DFT results

Crystal, Case, Theory, Remark, Result
a-SiO2 (4.1 OH/nm²), "reaction [C6H5O]* + Ru(EtCp)2 → EtCp* + [C6H5O]Ru(EtCp) (Ru(EtCp)2 = bis(ethylcyclopentadienyl)ruthenium) at a full inhibitor layer of phenol (bound by phenol + OH* → C6H5O* + H2O; 4.1 per nm²), 1.45 nm² supercell, gas pressure 10 Pa", transition-state theory on rev-vdW-DF2//r2SCAN+rVV10, "not checked against measurements; from a constrained structure, not a true saddle; one patch of a glass that a learned potential made; the slab has a lower form; with estimated vibrations", "Arrhenius activation energy for reaction from the adsorbed state (250 °C) 5.78 eV; log k (base 10, k in s⁻¹) for the surface reaction from the adsorbed state at 250 °C -44.6; log10 γ (γ = reaction probability per collision) at 250 °C -56.2"
bare Ru(0001), "reaction [C8H17S]* + HfCl4 → Cl* + [C8H17S]HfCl3 at a full inhibitor layer of 1-octanethiol (bound by OctSH → C8H17S* + ½ H2; 5.7 per nm²), 1.57 nm² cell, gas at 10 Pa", transition-state theory on optB88-vdW//r2SCAN+rVV10, "not checked against measurements; from a constrained structure, not a true saddle; the top may be a constrained point on the way into the layer; with estimated vibrations", "Arrhenius activation energy for reaction from the adsorbed state (250 °C) 3.16 eV; log k (base 10, k in s⁻¹) for the surface reaction from the adsorbed state at 250 °C -18.1; log10 γ (γ = reaction probability per collision) at 250 °C -31.7"
amorphous Si3N4 surface with 4.3 NH2 nm⁻² and 4.3 NH nm⁻², "reaction [C8H17O3P]H* + HfCp(NMe2)3 → [C8H17O3P]Hf(C5H5)(NMe2)2* + HNMe2 (HfCp(NMe2)3 = (cyclopentadienyl)tris(dimethylamido)hafnium) at a full inhibitor layer of octylphosphonic acid (bound by OctPO3H2 + NH2* → PC8H18O3* + NH3; 4.3 per nm²), 1.16 nm² supercell, gas pressure 10 Pa", transition-state theory on rev-vdW-DF2//r2SCAN+rVV10, "not checked against measurements; from a constrained structure, not a true saddle; its edge-sharing tetrahedra may be unusually reactive; one patch of a glass that a learned potential made; the slab has a lower form; with estimated vibrations", "Arrhenius activation energy for reaction from the adsorbed state (250 °C) 5.95 eV; log k (base 10, k in s⁻¹) for the surface reaction from the adsorbed state at 250 °C -46.3; log10 γ (γ = reaction probability per collision) at 250 °C -61.2"
"hydroxylated rutile SnO2(110), with 4.7 terminal OH and 4.7 bridging OH per nm²", "reaction Ru(tmm)(CO)3 → Ru(tmm)(CO)2* + CO (Ru(tmm)(CO)3 = tricarbonyl(trimethylenemethane)ruthenium) at a full inhibitor layer of (dimethylamino)trimethylsilane (bound by SiMe3(NMe2) + H* → SiC3H9* + C2H7N; 2.3 per nm²), less one molecule per cell,, 1.29 nm² cell, gas at 10 Pa", transition-state theory on optB88-vdW//r2SCAN+rVV10, not checked against measurements; an unconfirmed saddle; sensitive to the slab's thickness; with estimated vibrations, "Arrhenius activation energy for reaction from the adsorbed state (250 °C) 1.63 eV; log k (base 10, k in s⁻¹) for the surface reaction from the adsorbed state at 250 °C -1.8; log10 of the reverse rate constant in s⁻¹ at 250 °C 10.6; log10 γ (γ = reaction probability per collision) at 250 °C -11.9"
"amino-functionalized HfO2(001) (monoclinic phase, μ-NH2 coverage 3.8/nm², μ-OH coverage 3.8/nm²)", "reaction N-H* + MoO2Cl2 → N-MoO2Cl* + HCl at a full inhibitor layer of aniline (bound by aniline + NH2* → C6H6N* + NH3; 3.8 per nm²), less one molecule per cell,, 1.06 nm² supercell, gas pressure 10 Pa", transition-state theory on HSE06-D3(BJ)//r2SCAN+rVV10, not checked against measurements; an unconfirmed saddle; the slab has a lower form; with estimated vibrations, "Arrhenius activation energy for reaction from the adsorbed state (400 °C) 0.96 eV; log k (base 10, k in s⁻¹) for the surface reaction from the adsorbed state at 400 °C 6.0; log10 of the reverse rate constant in s⁻¹ at 400 °C 9.0; log10 γ (γ = reaction probability per collision) at 400 °C -0.5"
clean W(110), "reaction [C6H5N]H* + Hf(OiPr)4 → [C6H5N]Hf(OiPr)3* + iPrOH (Hf(OiPr)4 = tetraisopropoxohafnium) at a full inhibitor layer of aniline (bound by aniline → C6H6N* + ½ H2; 2.7 per nm²), 1.48 nm² supercell, gas pressure 10 Pa", transition-state theory on optB88-vdW//r2SCAN+rVV10, not checked against measurements; an unconfirmed saddle; with estimated vibrations, "Arrhenius activation energy for reaction from the adsorbed state (250 °C) 0.92 eV; log k (base 10, k in s⁻¹) for the surface reaction from the adsorbed state at 250 °C 1.5; log10 of the reverse rate constant in s⁻¹ at 250 °C 6.8; log10 γ (γ = reaction probability per collision) at 250 °C -4.2"
bare Mo(110), "reaction [C6H6N]* + Si(OH)(OtBu)3 → OH* + [C6H6N]Si(OtBu)3* (Si(OH)(OtBu)3 = tris(tert-butoxy)(hydroxy)silane) at a full inhibitor layer of aniline (bound by aniline → C6H6N* + ½ H2; 2.6 per nm²), less one molecule per cell,, 1.54 nm² cell, gas at 10 Pa", transition-state theory on r2SCAN+rVV10, not checked against measurements; with estimated vibrations, "Arrhenius activation energy for reaction from the adsorbed state (250 °C) 1.32 eV; log₁₀ of the Arrhenius prefactor for the surface reaction starting from the adsorbed state, in s⁻¹, at 250 °C 12.2; log k (base 10, k in s⁻¹) for the surface reaction from the adsorbed state at 250 °C -0.6; log10 of the reverse rate constant in s⁻¹ at 250 °C 1.2; log10 of the forward turnover frequency in s⁻¹ at 250 °C, neglecting the reverse reaction -3.2"
a-Al2O3 (7.2 OH/nm²), "reaction [C8H18O3P]H* + MoCl5 → [C8H18O3P]MoCl4* + HCl at a full inhibitor layer of octylphosphonic acid (bound by OctPO3H2 → OctPO3H2*; 4.5 per nm²), 1.11 nm² supercell, gas pressure 10 Pa", transition-state theory on r2SCAN+rVV10, "not checked against measurements; from a constrained structure, not a true saddle; one patch of a glass that a learned potential made; the reference layer relaxed to a lower form; the slab has a lower form; with estimated vibrations", "Arrhenius activation energy for reaction from the adsorbed state (400 °C) 2.51 eV; log₁₀ of the Arrhenius prefactor for the surface reaction starting from the adsorbed state, in s⁻¹, at 400 °C 10.3; log k (base 10, k in s⁻¹) for the surface reaction from the adsorbed state at 400 °C -8.5; log10 γ (γ = reaction probability per collision) at 400 °C -22.6"
bare Pt(111), "reaction C6H9* + H2O → hexyne + OH* at a full inhibitor layer of 3-hexyne (bound by hexyne → C6H9* + ½ H2; 3.0 per nm²), 1.67 nm² cell, gas at 10 Pa", transition-state theory on rev-vdW-DF2//r2SCAN+rVV10, r2SCAN+rVV10 missed its lab check on layers' densities and losses, "Arrhenius activation energy for reaction from the adsorbed state (250 °C) 1.61 eV; log k (base 10, k in s⁻¹) for the surface reaction from the adsorbed state at 250 °C -5.5; log10 of the reverse rate constant in s⁻¹ at 250 °C 3.8; Arrhenius desorption energy E_des of the gaseous product, T = 250 °C 1.66 eV; log10 of the first-order rate constant for desorption of the gaseous product in s⁻¹ at 250 °C 4.8; log10 γ (γ = reaction probability per collision) at 250 °C -18.1"
clean Cu(111), "reaction [C6H6N]* + Ta(NtBu)(NMe2)3 → NMe2* + [C6H6N]Ta(NtBu)(NMe2)2 (Ta(NtBu)(NMe2)3 = (tert-butylimido)tris(dimethylamido)tantalum) at a full inhibitor layer of aniline (bound by aniline → C6H6N* + ½ H2; 5.4 per nm²), 1.48 nm² supercell, gas pressure 10 Pa", transition-state theory on rev-vdW-DF2//r2SCAN+rVV10, "not checked against measurements; a surface atom is drawn up, over an unknown barrier; an inhibitor lifts off the surface, over an unknown barrier; from a constrained structure, not a true saddle; the products lie above the transition state; with estimated vibrations", "Arrhenius activation energy for reaction from the adsorbed state (250 °C) 1.55 eV; log k (base 10, k in s⁻¹) for the surface reaction from the adsorbed state at 250 °C -3.8; log10 of the reverse rate constant in s⁻¹ at 250 °C 6.7; log10 γ (γ = reaction probability per collision) at 250 °C -18.7"
clean Co(0001), "reaction CoCp(CO)2 → Co(C5H5)(CO)* + CO* (CoCp(CO)2 = dicarbonyl(cyclopentadienyl)cobalt) at a full inhibitor layer of (dimethylamino)trimethylsilane (bound by SiMe3(NMe2) → SiC5H14N* + ½ H2; 2.0 per nm²), 1.47 nm² supercell, gas pressure 10 Pa", transition-state theory on optB88-vdW//r2SCAN+rVV10, "not checked against measurements; from a constrained structure, not a true saddle; with estimated vibrations", "Arrhenius activation energy for reaction from the adsorbed state (250 °C) 0.32 eV; log k (base 10, k in s⁻¹) for the surface reaction from the adsorbed state at 250 °C 10.0; log10 of the reverse rate constant in s⁻¹ at 250 °C 7.8; log10 of the forward turnover frequency in s⁻¹ at 250 °C, neglecting the reverse reaction 4.2"
bare (100) face of TiN, "reaction MoCl5 → MoCl4* + Cl* at a full inhibitor layer of butanoic acid (bound by nPrCOOH → C4H7O2* + ½ H2; 5.6 per nm²), 1.78 nm² supercell, gas pressure 10 Pa", transition-state theory on r2SCAN+rVV10, "not checked against measurements; an unconfirmed saddle; each molecule is taken to wait as the bound ion; the adsorbed precursor is ionized, so this holds only at about one per cell; with estimated vibrations", "Arrhenius activation energy for reaction from the adsorbed state (400 °C) 2.31 eV; log₁₀ of the Arrhenius prefactor for the surface reaction starting from the adsorbed state, in s⁻¹, at 400 °C 10.8; log k (base 10, k in s⁻¹) for the surface reaction from the adsorbed state at 400 °C -6.5; log10 of the forward turnover frequency in s⁻¹ at 400 °C, neglecting the reverse reaction -7.0"
"H-terminated Si(100)-(2×1), one H per surface dimer atom", "reaction Si-H* + Hf(OiPr)4 → Si-OiPr* + HfH(OiPr)3 (Hf(OiPr)4 = tetraisopropoxohafnium), 2.36 nm² supercell, gas pressure 10 Pa", transition-state theory on ωB97M-V//r2SCAN+rVV10, r2SCAN+rVV10 missed its lab check on sticking probabilities, "Arrhenius activation energy for reaction from the adsorbed state (250 °C) 0.99 eV; log k (base 10, k in s⁻¹) for the surface reaction from the adsorbed state at 250 °C 2.3; log10 of the reverse rate constant in s⁻¹ at 250 °C 5.3; log10 γ (γ = reaction probability per collision) at 250 °C -9.2"
a-MoO3 surface (4.1 OH nm⁻²) representing the native oxide of molybdenum, "reaction O-H* + HfCl4 → O-HfCl3* + HCl at a full inhibitor layer of bis(dimethylamino)dimethylsilane (bound by SiMe2(NMe2)2 + H* → SiC4H12N* + C2H7N; 2.0 per nm²), less one molecule per cell,, 1.46 nm² supercell, gas pressure 10 Pa", transition-state theory on optB88-vdW//r2SCAN+rVV10, not checked against measurements; an unconfirmed saddle; one patch of a glass that a learned potential made; with estimated vibrations, "Arrhenius activation energy for reaction from the adsorbed state (250 °C) 0.52 eV; log k (base 10, k in s⁻¹) for the surface reaction from the adsorbed state at 250 °C 8.1; log10 of the reverse rate constant in s⁻¹ at 250 °C 12.0; log10 γ (γ = reaction probability per collision) at 250 °C 0.0"
"a-Si2N2O surface with 1.7 NH2 nm⁻², 3.4 OH nm⁻² and 3.4 NH nm⁻²", "reaction O-H* + Hf(MeCp)2Me(OMe) → O-Hf(MeCp)2Me* + MeOH (Hf(MeCp)2Me(OMe) = methoxo(methyl)bis(methylcyclopentadienyl)hafnium), 1.18 nm² supercell, gas pressure 10 Pa", transition-state theory on r2SCAN+rVV10, this method missed its lab check on sticking probabilities; its edge-sharing tetrahedra may be unusually reactive; one patch of a glass that a learned potential made; the slab has a lower form, "Arrhenius activation energy for reaction from the adsorbed state (250 °C) 0.55 eV; log₁₀ of the Arrhenius prefactor for the surface reaction starting from the adsorbed state, in s⁻¹, at 250 °C 11.1; log k (base 10, k in s⁻¹) for the surface reaction from the adsorbed state at 250 °C 5.8; log10 of the reverse rate constant in s⁻¹ at 250 °C 12.7; log10 γ (γ = reaction probability per collision) at 250 °C -3.1"
clean Ir(111), "reaction Ru(EtCp)2 → C14H17Ru* + H* (by C-H scission; Ru(EtCp)2 = bis(ethylcyclopentadienyl)ruthenium), 1.02 nm² supercell, gas pressure 10 Pa", transition-state theory on rev-vdW-DF2//r2SCAN+rVV10, this method missed its lab check on sticking probabilities; a higher saddle may lie on the way; crowded by its periodic images; the adsorbed molecule has a nearly broken bond; with estimated vibrations, "Arrhenius activation energy for reaction from the adsorbed state (250 °C) 0.79 eV; log k (base 10, k in s⁻¹) for the surface reaction from the adsorbed state at 250 °C 5.7"
"non-crystalline RuO2 skin on Ru(0001) carrying 3.8 OH groups per nm² (native oxide of ruthenium, modelled)", "reaction O-H* + HfCpCl3 → O-HfCl3* + CpH (HfCpCl3 = trichloro(cyclopentadienyl)hafnium), 1.57 nm² supercell, gas pressure 10 Pa", transition-state theory on rev-vdW-DF2//r2SCAN+rVV10, this method missed its lab check on sticking probabilities; a structure isn't fully relaxed; includes a change of the surface's moments; its electronic state is in doubt; one patch of a glass that a learned potential made, "Arrhenius activation energy for reaction from the adsorbed state (250 °C) 0.89 eV; log k (base 10, k in s⁻¹) for the surface reaction from the adsorbed state at 250 °C 4.9"
clean Rh(111), "reaction Ru(tmm)(CO)3 → C7H5O3Ru* + H* (by C-H scission; Ru(tmm)(CO)3 = tricarbonyl(trimethylenemethane)ruthenium) at a full inhibitor layer of (dimethylamino)trimethylsilane (bound by SiMe3(NMe2) → SiC5H14N* + ½ H2; 2.0 per nm²), 0.99 nm² supercell, gas pressure 10 Pa", transition-state theory on optB88-vdW//r2SCAN+rVV10, not checked against measurements; its electronic state is in doubt; r2SCAN+rVV10's magnetism here may be an artefact; with estimated vibrations, "Arrhenius activation energy for reaction from the adsorbed state (250 °C) 1.08 eV; log k (base 10, k in s⁻¹) for the surface reaction from the adsorbed state at 250 °C 1.0; log10 of the reverse rate constant in s⁻¹ at 250 °C 7.9; log10 γ (γ = reaction probability per collision) at 250 °C -8.8"
"AlN(0001), with NH2 on three in four of the top Al atoms and NH3 on the rest, carrying the product of N-H* + MoO2(acac)2 → N-MoO(OH)(acac)2*", "reaction MoO(OH)(acac)2* + H2 → MoHO(OH)(acac)* + Hacac, 1.00 nm² supercell, gas pressure 10 Pa", transition-state theory on optB88-vdW//r2SCAN+rVV10, not checked against measurements; an unconfirmed saddle; the adsorbed and transition states count from slightly different forms of the surface; the polar slab has an unscreened field; the precursor's own reaction is doubtful; the saddle covers only part of the step; with estimated vibrations, "Arrhenius activation energy for reaction from the adsorbed state (250 °C) 1.05 eV; log k (base 10, k in s⁻¹) for the surface reaction from the adsorbed state at 250 °C 2.2"
"Si0.5Ge0.5(100):OH,H with OH on Si and H on Ge in each dimer, alternating sides along the row", "reaction Ge-H* + Ru(EtCp)2 → Ge-Ru(EtCp)* + EtCpH (Ru(EtCp)2 = bis(ethylcyclopentadienyl)ruthenium), 1.22 nm² supercell, gas pressure 10 Pa", transition-state theory on rev-vdW-DF2//r2SCAN+rVV10, this method missed its lab check on sticking probabilities; a lower path may exist; crowded by its periodic images; one random arrangement of the alloy, "Arrhenius activation energy for reaction from the adsorbed state (250 °C) 1.94 eV; log k (base 10, k in s⁻¹) for the surface reaction from the adsorbed state at 250 °C -6.0; log10 of the reverse rate constant in s⁻¹ at 250 °C 2.9; log10 γ (γ = reaction probability per collision) at 250 °C -15.9"
amorphous InGaZnO4 with 6.9 OH per nm², "reaction Ru(PhEt)(Et-chd) → Ru(PhEt)* + Et-chd (Ru(PhEt)(Et-chd) = (1-ethyl-1,4-cyclohexadiene)(ethylbenzene)ruthenium), 1.16 nm² cell, gas at 10 Pa", transition-state theory on optB88-vdW//r2SCAN+rVV10, r2SCAN+rVV10 missed its lab check on sticking probabilities; a lower path may exist; crowded by its periodic images; one patch of a glass that a learned potential made; the saddle may be that of another motion; the slab has a lower form; with estimated vibrations, "Arrhenius activation energy for reaction from the adsorbed state (250 °C) 1.53 eV; log k (base 10, k in s⁻¹) for the surface reaction from the adsorbed state at 250 °C -1.3"